PBEsol predicts that Ti on the La site in lanthanum aluminum tungsten oxide LaAlWO₆ in P312 (1 of 6 replaced) has a substitution energy of 4.2 eV.
MACE-MPA-0 (machine-learned potential) predicts that Cs2AgAuCl6 in I4/mmm has a formation energy of -1.2 eV per atom.
HSE06 gives Sb on the Sn site (site 2 of 4) in intermetallic ZrMn₆AlSn₅ in P6̄m2 (20% Sb substitution) a density of states within about 0.4 eV of the Fermi level of 0.339 states/eV per atom, a spin polarisation near the Fermi level of -13.65 %, a net spin moment of the cell of 22.63 μB and a largest spin moment on one atom of 4.114 μB.
PBEsol gives Zn substituting for Ni (site 2 of 3) in Mn2Fe4Co3Ni3 in Pm (1 in 12) (remark: doubtful) a lattice constant a of 4.928 Å, a lattice constant b of 2.464 Å, a lattice constant c of 10.76 Å, a mean distance from the doped site to its 12 nearest neighbours of 2.522 Å and a change in volume per atom of 0.968 %.
HSE06 gives In₃AlP₃Sb in Cm a calculated widest gap near the Fermi level of 1.062 eV and a calculated gap between filled and empty levels of 1.062 eV.
r²SCAN+SOC gives perovskite SrIrO₃(100) in Pnma (t_film = 8.4 Å) (remark: doubtful: it includes the strain energy of another functional's geometry) a surface energy of 1.4 J/m².
HSE06 gives a neutral Sc-on-Rh antisite defect in intermetallic ScRhCu₄ in F4̄3m (24-site supercell) a density of states within about 0.4 eV of the Fermi level of 0.472 states/eV per atom.
optB88-vdW gives the (112̄0) facet of zirconium tantalum tungsten carbide ZrTa₂WC₄ in R3m (t_film = 4.7 Å) a calculated band gap of 0.0 eV.
r2SCAN gives Ga on the Zn site (site 2 of 5) in magnesium zinc telluride MgZn₅Te₆ in P3m1 (1 of 15 replaced) a lattice constant a of 4.367 Å, a lattice constant c of 21.59 Å, a mean distance from the doped site to its 4 nearest neighbours of 2.787 Å and a change in volume per atom of 1.055 %.
HSE06 gives intermetallic Sc₃RuPt₂ in P4/mmm a density of states within about 0.2 eV of the Fermi level of 0.305 states/eV per atom.
HSE12 gives intermetallic Mn₄Co₃Ni(100) in I4/mmm (t_film = 4.0 Å) a work function of 3.9 eV.
optPBE-vdW gives a neutral Ir-on-Ga antisite defect in intermetallic Zr₄IrGa in P4/mcc (relative to the pure elements, supercell of 24 atoms) a formation energy of -0.7 eV.